At the transition-state theory on optB88-vdW//r2SCAN+rVV10 level, the reaction [C6H5N]H* + Hf(NMe2)4 → [C6H5N]Hf(NMe2)3* + HNMe2 (Hf(NMe2)4 = tetrakis(dimethylamido)hafnium) at a full inhibitor layer of aniline (bound by aniline → C6H6N* + ½ H2; 2.7 per nm²) on clean tungsten (110) surface (1.48 nm² supercell, gas pressure 10 Pa) (remark: not checked against measurements; with estimated vibrations) shows a common logarithm of the net per-site reaction rate in s⁻¹ at 150 °C, competition from other reactions ignored of -5.3, a common logarithm of the net per-site reaction rate in s⁻¹ at 250 °C, competition from other reactions ignored of -5.6 and a common logarithm of the net per-site reaction rate in s⁻¹ at 350 °C, competition from other reactions ignored of -5.7.
At the transition-state theory on rev-vdW-DF2//r2SCAN+rVV10 level, the reaction [C6H6N]* + InCp → C5H5* + [C6H6N]In (InCp = (cyclopentadienyl)indium) at a full inhibitor layer of aniline (bound by aniline → C6H6N* + ½ H2; 4.5 per nm²) on bare (100) face of TiN (1.78 nm² supercell, gas pressure 10 Pa) (remark: not checked against measurements; from a constrained structure, not a true saddle; its electronic state is in doubt; the final products' energy is unknown; with estimated vibrations) shows a common logarithm of the net per-site reaction rate in s⁻¹ at 150 °C, competition from other reactions ignored of -47.4, a common logarithm of the net per-site reaction rate in s⁻¹ at 250 °C, competition from other reactions ignored of -38.3 and a common logarithm of the net per-site reaction rate in s⁻¹ at 350 °C, competition from other reactions ignored of -32.1.
At the transition-state theory on rev-vdW-DF2//r2SCAN+rVV10 level, the reaction Ru(CO)3(tmm·H)* + H2 → RuH(CO)3(tmm·H)* + H* (with that H on an atom that held the fragment) on amorphous MoO3 with 4.1 OH per nm² (a model of molybdenum's native oxide), carrying the product of O-H* + Ru(tmm)(CO)3 → O-Ru(CO)3(tmm·H)* (1.46 nm² supercell, gas pressure 10 Pa) (remark: not checked against measurements; a lower path may exist; one patch of a glass that a learned potential made; the path was followed in a higher electronic state; the product can fall back, so it assumes a further step that takes 1 s; with estimated vibrations) shows a common logarithm of the net per-site reaction rate in s⁻¹ at 150 °C, competition from other reactions ignored of -22.2, a common logarithm of the net per-site reaction rate in s⁻¹ at 250 °C, competition from other reactions ignored of -20.1, a common logarithm of the net per-site reaction rate in s⁻¹ at 350 °C, competition from other reactions ignored of -18.7 and a common logarithm of the net per-site reaction rate in s⁻¹ at 450 °C, competition from other reactions ignored of -17.7.
At the transition-state theory on HSE06-D3(BJ)//r2SCAN+rVV10 level, the reaction O-H* + Hf(NMe2)4 → O-Hf(NMe2)3* + HNMe2 (Hf(NMe2)4 = tetrakis(dimethylamido)hafnium) at a full inhibitor layer of butylphosphonic acid (bound by BuPO3H2 → PC4H10O3* + H*; 2.8 per nm²) on model of the native oxide film on cobalt, wurtzite CoO(0001) with bridging OH at a surface density of 5.7 nm⁻² (1.40 nm² supercell, gas pressure 10 Pa) (remark: not checked against measurements; a product has no bond to the surface, and might desorb; a surface atom is drawn up, over an unknown barrier; an unconfirmed saddle; other bonds change too; the true top may be higher; with estimated vibrations) shows a common logarithm of the net per-site reaction rate in s⁻¹ at 150 °C, competition from other reactions ignored of 3.7, a common logarithm of the net per-site reaction rate in s⁻¹ at 250 °C, competition from other reactions ignored of 2.1 and a common logarithm of the net per-site reaction rate in s⁻¹ at 350 °C, competition from other reactions ignored of 0.9.
According to transition-state theory on HSE06-D3(BJ)//r2SCAN+rVV10, the reaction [C4H9S]* + HfCl4 → Cl* + [C4H9S]HfCl3 at a full inhibitor layer of butanethiol (bound by BuSH + NH2* → C4H9S* + NH3; 3.4 per nm²), less one molecule per cell, on Si(100)-(2×1), with one NH2 and one H on each dimer, and every NH2 on the same side of the row (1.18 nm² cell, gas at 10 Pa) (remark: not checked against measurements; an unconfirmed saddle; the separated products may be too high; with estimated vibrations) has a common logarithm of the net per-site reaction rate in s⁻¹ at 150 °C, competition from other reactions ignored of -7.5, a common logarithm of the net per-site reaction rate in s⁻¹ at 250 °C, competition from other reactions ignored of -2.2 and a common logarithm of the net per-site reaction rate in s⁻¹ at 350 °C, competition from other reactions ignored of 0.2.
According to transition-state theory on r2SCAN+rVV10, the reaction CoCp(CO)2 → Co(CO)2* + C5H5* (CoCp(CO)2 = dicarbonyl(cyclopentadienyl)cobalt) at a full inhibitor layer of acetylacetone (enol) (bound by Hacac → C5H7O2* + ½ H2; 2.7 per nm²) on clean cobalt (0001) surface (1.47 nm² supercell, gas pressure 10 Pa) (remark: not checked against measurements; a higher saddle may lie on the way; an unconfirmed saddle; the inhibitors move aside, over an unknown barrier; the product can fall back, so it assumes a further step that takes 1 s; with estimated vibrations) has a common logarithm of the net per-site reaction rate in s⁻¹ at 150 °C, competition from other reactions ignored of -26.0, a common logarithm of the net per-site reaction rate in s⁻¹ at 250 °C, competition from other reactions ignored of -21.5 and a common logarithm of the net per-site reaction rate in s⁻¹ at 350 °C, competition from other reactions ignored of -19.7.
According to transition-state theory on rev-vdW-DF2//r2SCAN+rVV10, the reaction Hf(NMe2)4 → C8H23HfN4* + H* (by C-H scission; Hf(NMe2)4 = tetrakis(dimethylamido)hafnium) at a full inhibitor layer of 1,3-diisopropylimidazol-2-ylidene (bound by IiPr → IiPr*; 1.3 per nm²) on clean copper (111) surface (1.48 nm² supercell, gas pressure 10 Pa) (remark: not checked against measurements; assumes that the H is carried off; with estimated vibrations) has a common logarithm of the net per-site reaction rate in s⁻¹ at 150 °C, competition from other reactions ignored of -15.0, a common logarithm of the net per-site reaction rate in s⁻¹ at 250 °C, competition from other reactions ignored of -13.2 and a common logarithm of the net per-site reaction rate in s⁻¹ at 350 °C, competition from other reactions ignored of -11.9.
According to transition-state theory on rev-vdW-DF2//r2SCAN+rVV10, the reaction O-H* + LaCp3 → O-La(C5H5)2* + CpH (LaCp3 = tris(cyclopentadienyl)lanthanum) at a full inhibitor layer of aniline (bound by aniline + OH* → C6H6N* + H2O; 4.2 per nm²) on amorphous HfO2 with 6.7 OH per nm² (1.19 nm² cell, gas at 10 Pa) (remark: not checked against measurements; a surface atom is drawn up, over an unknown barrier; an unconfirmed saddle; one patch of a glass that a learned potential made; with estimated vibrations) has a common logarithm of the net per-site reaction rate in s⁻¹ at 150 °C, competition from other reactions ignored of -24.2, a common logarithm of the net per-site reaction rate in s⁻¹ at 250 °C, competition from other reactions ignored of -20.0 and a common logarithm of the net per-site reaction rate in s⁻¹ at 350 °C, competition from other reactions ignored of -17.1.
According to transition-state theory on HSE06-D3(BJ)//r2SCAN+rVV10, the reaction Mo(cht)(CO)2* + H2 → Mo(cht)(CO)(H2)* + CO on Cu2O(100) with 5.6 bridging OH per nm² (a model of copper's native oxide), carrying the product of Mo(cht)(CO)3 → Mo(cht)(CO)2* + CO (1.43 nm² supercell, gas pressure 10 Pa) (remark: not checked against measurements; an unconfirmed saddle; the adsorbed and transition states count from slightly different forms of the surface; with estimated vibrations) has a common logarithm of the net per-site reaction rate in s⁻¹ at 150 °C, competition from other reactions ignored of -14.4, a common logarithm of the net per-site reaction rate in s⁻¹ at 250 °C, competition from other reactions ignored of -10.9, a common logarithm of the net per-site reaction rate in s⁻¹ at 350 °C, competition from other reactions ignored of -8.5 and a common logarithm of the net per-site reaction rate in s⁻¹ at 450 °C, competition from other reactions ignored of -6.8.
According to transition-state theory on optB88-vdW//r2SCAN+rVV10, the reaction Hf(NMe2)4 → C8H23HfN4* + H* (by C-H scission; Hf(NMe2)4 = tetrakis(dimethylamido)hafnium) at a full inhibitor layer of (dimethylamino)trimethylsilane (bound by SiMe3(NMe2) → SiC5H14N* + ½ H2; 2.2 per nm²) on bare Ru(10-10) (0.92 nm² cell, gas at 10 Pa) (remark: not checked against measurements; assumes that the H is carried off; crowded by its periodic images; its electronic state is in doubt; r2SCAN+rVV10's magnetism here may be an artefact; with estimated vibrations) has a common logarithm of the net per-site reaction rate in s⁻¹ at 150 °C, competition from other reactions ignored of -1.6, a common logarithm of the net per-site reaction rate in s⁻¹ at 250 °C, competition from other reactions ignored of -2.2 and a common logarithm of the net per-site reaction rate in s⁻¹ at 350 °C, competition from other reactions ignored of -3.0.
At the transition-state theory on HSE06-D3(BJ)//r2SCAN+rVV10 level, the reaction Mo(CO)6 → MoC6O6(NH2)* (in which the surface's Si-N bond parts, with what it took from the surface in brackets) on α-cristobalite SiO<sub>2</sub>(101) with a surface NH<sub>2</sub> density of 4.9 nm⁻² (1.63 nm² supercell, gas pressure 10 Pa) (remark: r2SCAN+rVV10 missed its lab check on sticking probabilities; the product can fall back, so it assumes a further step that takes 1 s; the slab has a lower form; the surface is metastable, as it has a lower form; with estimated vibrations) shows a common logarithm of the net per-site reaction rate in s⁻¹ at 150 °C, competition from other reactions ignored of -12.0, a common logarithm of the net per-site reaction rate in s⁻¹ at 250 °C, competition from other reactions ignored of -9.7, a common logarithm of the net per-site reaction rate in s⁻¹ at 350 °C, competition from other reactions ignored of -9.1 and a common logarithm of the net per-site reaction rate in s⁻¹ at 450 °C, competition from other reactions ignored of -9.6.
At the transition-state theory on rev-vdW-DF2//r2SCAN+rVV10 level, the reaction Ru(EtCp)2 → C14H17Ru* + H* (by C-H scission; Ru(EtCp)2 = bis(ethylcyclopentadienyl)ruthenium) at a full inhibitor layer of butylphosphonic acid (bound by BuPO3H2 + OH* → PC4H10O3* + H2O; 3.8 per nm²) on model ruthenium native oxide, disordered RuO<sub>2</sub> on Ru(0001), OH density 3.8 per nm² (1.57 nm² supercell, gas pressure 10 Pa) (remark: not checked against measurements; its electronic state is in doubt; one patch of a glass that a learned potential made; the product can fall back, so it assumes a further step that takes 1 s; with estimated vibrations) shows a common logarithm of the net per-site reaction rate in s⁻¹ at 150 °C, competition from other reactions ignored of -37.8, a common logarithm of the net per-site reaction rate in s⁻¹ at 250 °C, competition from other reactions ignored of -33.4 and a common logarithm of the net per-site reaction rate in s⁻¹ at 350 °C, competition from other reactions ignored of -30.3.
At the transition-state theory on optB88-vdW//r2SCAN+rVV10 level, the reaction O-H* + MoCl5 → O-MoCl4* + HCl at a full inhibitor layer of trimethoxy(phenyl)silane (bound by SiPh(OMe)3 + H* → SiC8H11O2* + CH4O; 1.8 per nm²) on a-Al<sub>2</sub>O<sub>3</sub> slab with 7.2 surface OH per nm² (1.11 nm² supercell, gas pressure 10 Pa) (remark: not checked against measurements; one patch of a glass that a learned potential made; the slab has a lower form; with estimated vibrations) shows a common logarithm of the net per-site reaction rate in s⁻¹ at 250 °C, competition from other reactions ignored of -2.3, a common logarithm of the net per-site reaction rate in s⁻¹ at 400 °C, competition from other reactions ignored of -2.1 and a common logarithm of the net per-site reaction rate in s⁻¹ at 550 °C, competition from other reactions ignored of -1.9.
At the transition-state theory on rev-vdW-DF2//r2SCAN+rVV10 level, the reaction O-[C5H13O2Si]* + HfCl4 → O-HfCl3* + [C5H13O2Si]Cl at a full inhibitor layer of trimethoxy(propyl)silane (bound by Si(nPr)(OMe)3 + H* → SiC5H13O2* + CH4O; 2.0 per nm²), less one molecule per cell, on model native oxide of W: a-WO<sub>3</sub>, 4.1 OH nm⁻² (1.46 nm² supercell, gas pressure 10 Pa) (remark: not checked against measurements; a higher saddle may lie on the way; an unconfirmed saddle; one patch of a glass that a learned potential made; the by-product is still bonded; with estimated vibrations) shows a common logarithm of the net per-site reaction rate in s⁻¹ at 150 °C, competition from other reactions ignored of -16.7, a common logarithm of the net per-site reaction rate in s⁻¹ at 250 °C, competition from other reactions ignored of -12.1 and a common logarithm of the net per-site reaction rate in s⁻¹ at 350 °C, competition from other reactions ignored of -10.3.
According to transition-state theory on r2SCAN+rVV10, the reaction MoF6 → MoF5* + F* on bare Ir(111) (1.02 nm² cell, gas at 10 Pa) (remark: this method missed its lab check on sticking probabilities; a higher saddle may lie on the way; the adsorbed molecule has a nearly broken bond; the product can fall back, so it assumes a further step that takes 1 s; the product is barely a minimum; the saddle may be that of another motion) has a common logarithm of the net per-site reaction rate in s⁻¹ at 150 °C, competition from other reactions ignored of -3.7, a common logarithm of the net per-site reaction rate in s⁻¹ at 250 °C, competition from other reactions ignored of -5.4, a common logarithm of the net per-site reaction rate in s⁻¹ at 350 °C, competition from other reactions ignored of -6.5 and a common logarithm of the net per-site reaction rate in s⁻¹ at 450 °C, competition from other reactions ignored of -7.3.
According to transition-state theory on r2SCAN+rVV10, the reaction Ru(tmm)(CO)3 → C7H5O3Ru* + H* (by C-H scission; Ru(tmm)(CO)3 = tricarbonyl(trimethylenemethane)ruthenium) on bare Ta(110) (1.23 nm² cell, gas at 10 Pa) (remark: this method missed its lab check on sticking probabilities; the adsorbed molecule has a nearly broken bond) has a common logarithm of the net per-site reaction rate in s⁻¹ at 150 °C, competition from other reactions ignored of 4.2, a common logarithm of the net per-site reaction rate in s⁻¹ at 250 °C, competition from other reactions ignored of 4.2, a common logarithm of the net per-site reaction rate in s⁻¹ at 350 °C, competition from other reactions ignored of 4.1 and a common logarithm of the net per-site reaction rate in s⁻¹ at 450 °C, competition from other reactions ignored of 4.1.
At the transition-state theory on rev-vdW-DF2//r2SCAN+rVV10 level, the reaction [C4H11O3Si]H* + MoCl5 → [C4H11O3Si]MoCl4* + HCl at a full inhibitor layer of butyltrihydroxysilane (bound by Si(nBu)(OH)3 → SiC4H11O3* + ½ H2; 5.2 per nm²) on clean molybdenum (110) surface (1.54 nm² supercell, gas pressure 10 Pa) (remark: not checked against measurements; a product has no bond to the surface, and might desorb; an unconfirmed saddle; each molecule is taken to wait as the bound ion; the adsorbed precursor is ionized, so this holds only at about one per cell; the reference layer relaxed to a lower form; with estimated vibrations) shows a common logarithm of the net per-site reaction rate in s⁻¹ at 250 °C, competition from other reactions ignored of -5.0, a common logarithm of the net per-site reaction rate in s⁻¹ at 400 °C, competition from other reactions ignored of -4.1 and a common logarithm of the net per-site reaction rate in s⁻¹ at 550 °C, competition from other reactions ignored of -3.5.
According to transition-state theory on r2SCAN+rVV10, the reaction Ge-H* + MoF6 → Ge-MoF5* + HF on H-passivated Ge(100)-2×1 with each dimer atom bonded to one H (1.28 nm² supercell, gas pressure 10 Pa) (remark: this method missed its lab check on sticking probabilities; an electron probably moves on adsorption; the path was followed in a higher electronic state; with estimated vibrations) has a common logarithm of the net per-site reaction rate in s⁻¹ at 150 °C, competition from other reactions ignored of -9.9, a common logarithm of the net per-site reaction rate in s⁻¹ at 250 °C, competition from other reactions ignored of -8.0, a common logarithm of the net per-site reaction rate in s⁻¹ at 350 °C, competition from other reactions ignored of -6.6 and a common logarithm of the net per-site reaction rate in s⁻¹ at 450 °C, competition from other reactions ignored of -5.6.
According to transition-state theory on rev-vdW-DF2//r2SCAN+rVV10, the reaction MoF6 → MoF5* + F* on clean (111) face of CoSi<sub>2</sub> exposing a Si-Co-Si triple layer (1.10 nm² supercell, gas pressure 10 Pa) (remark: this method missed its lab check on sticking probabilities; a higher saddle may lie on the way; a lower path may exist; a structure isn't fully relaxed; includes a rearrangement of the surface; other bonds change too; the adsorbed molecule has a nearly broken bond; the product can fall back, so it assumes a further step that takes 1 s; the saddle covers only part of the step; the saddle may be that of another motion) has a common logarithm of the net per-site reaction rate in s⁻¹ at 150 °C, competition from other reactions ignored of 4.2, a common logarithm of the net per-site reaction rate in s⁻¹ at 250 °C, competition from other reactions ignored of 4.2, a common logarithm of the net per-site reaction rate in s⁻¹ at 350 °C, competition from other reactions ignored of 4.1 and a common logarithm of the net per-site reaction rate in s⁻¹ at 450 °C, competition from other reactions ignored of 3.2.
According to transition-state theory on HSE06-D3(BJ)//r2SCAN+rVV10, the reaction Si-H* + Hf(MeCp)2Me(OMe) → Si-Me* + HfH(MeCp)2(OMe) (Hf(MeCp)2Me(OMe) = methoxo(methyl)bis(methylcyclopentadienyl)hafnium) on 4H-SiC(0001), with one H on each top Si atom (0.98 nm² cell, gas at 10 Pa) (remark: r2SCAN+rVV10 missed its lab check on sticking probabilities; a lower path may exist; on the hexagonally stacked one of this polytype's two terraces; with estimated vibrations) has a common logarithm of the net per-site reaction rate in s⁻¹ at 150 °C, competition from other reactions ignored of -24.5, a common logarithm of the net per-site reaction rate in s⁻¹ at 250 °C, competition from other reactions ignored of -20.6, a common logarithm of the net per-site reaction rate in s⁻¹ at 350 °C, competition from other reactions ignored of -18.0 and a common logarithm of the net per-site reaction rate in s⁻¹ at 450 °C, competition from other reactions ignored of -16.1.
According to transition-state theory on ωB97M-V//r2SCAN+rVV10, the reaction N-H* + Ru(EtCp)2 → N-Ru(EtCp)* + EtCpH (Ru(EtCp)2 = bis(ethylcyclopentadienyl)ruthenium) at a full inhibitor layer of phenol (bound by phenol → C6H5O* + H*; 1.7 per nm²), less one molecule per cell, on amorphous Si<sub>3</sub>N<sub>4</sub>, surface groups: 4.3 NH<sub>2</sub>/nm² + 4.3 NH/nm² (1.16 nm² supercell, gas pressure 10 Pa) (remark: not checked against measurements; an unconfirmed saddle; its edge-sharing tetrahedra may be unusually reactive; one patch of a glass that a learned potential made; the slab has a lower form; with estimated vibrations) has a common logarithm of the net per-site reaction rate in s⁻¹ at 150 °C, competition from other reactions ignored of -22.1, a common logarithm of the net per-site reaction rate in s⁻¹ at 250 °C, competition from other reactions ignored of -16.5 and a common logarithm of the net per-site reaction rate in s⁻¹ at 350 °C, competition from other reactions ignored of -13.7.
According to transition-state theory on rev-vdW-DF2//r2SCAN+rVV10, the reaction Si(nPr)(OMe)3 → Si(nPr)(OMe)2* + OMe* (with one of the surface's OH pulled off it and onto the Si; Si(nPr)(OMe)3 = trimethoxy(propyl)silane) on hydroxylated monoclinic ZrO<sub>2</sub>(-111) facet bearing 4.5 bridging OH groups per square nanometer (1.33 nm² supercell, gas pressure 10 Pa) (remark: this method missed its lab check on sticking probabilities; a higher saddle may lie on the way; includes a rearrangement of the surface; the product can fall back, so it assumes a further step that takes 1 s; with estimated vibrations) has a common logarithm of the net per-site reaction rate in s⁻¹ at 150 °C, competition from other reactions ignored of -4.0, a common logarithm of the net per-site reaction rate in s⁻¹ at 250 °C, competition from other reactions ignored of -5.9, a common logarithm of the net per-site reaction rate in s⁻¹ at 350 °C, competition from other reactions ignored of -8.1 and a common logarithm of the net per-site reaction rate in s⁻¹ at 450 °C, competition from other reactions ignored of -9.7.
According to transition-state theory on HSE06-D3(BJ)//r2SCAN+rVV10, the reaction Si-H* + MoF6 → Si-MoF5* + HF on Si<sub>0.5</sub>Ge<sub>0.5</sub>(100)-(2×1) slab with one H adsorbed on each atom of the surface dimers (1.22 nm² supercell, gas pressure 10 Pa) (remark: r2SCAN+rVV10 missed its lab check on sticking probabilities; a higher saddle may lie on the way; a structure isn't fully relaxed; an electron probably moves on adsorption; its electronic state is in doubt; one random arrangement of the alloy; with estimated vibrations) has a common logarithm of the net per-site reaction rate in s⁻¹ at 150 °C, competition from other reactions ignored of -0.5, a common logarithm of the net per-site reaction rate in s⁻¹ at 250 °C, competition from other reactions ignored of -0.1, a common logarithm of the net per-site reaction rate in s⁻¹ at 350 °C, competition from other reactions ignored of 0.1 and a common logarithm of the net per-site reaction rate in s⁻¹ at 450 °C, competition from other reactions ignored of 0.3.
According to transition-state theory on HSE06-D3(BJ)//r2SCAN+rVV10, the reaction MoF6 → MoF5* + F* on OH-terminated hexagonal La<sub>2</sub>O<sub>3</sub>(0001) at a coverage of 10.0 OH nm⁻² (1.20 nm² supercell, gas pressure 10 Pa) (remark: r2SCAN+rVV10 missed its lab check on sticking probabilities; includes a surface proton's move; other bonds change too; the product can fall back, so it assumes a further step that takes 1 s; the slab has a lower form; the surface has many forms, and lower ones may exist) has a common logarithm of the net per-site reaction rate in s⁻¹ at 150 °C, competition from other reactions ignored of 0.9, a common logarithm of the net per-site reaction rate in s⁻¹ at 250 °C, competition from other reactions ignored of 1.4, a common logarithm of the net per-site reaction rate in s⁻¹ at 350 °C, competition from other reactions ignored of 1.7 and a common logarithm of the net per-site reaction rate in s⁻¹ at 450 °C, competition from other reactions ignored of 2.0.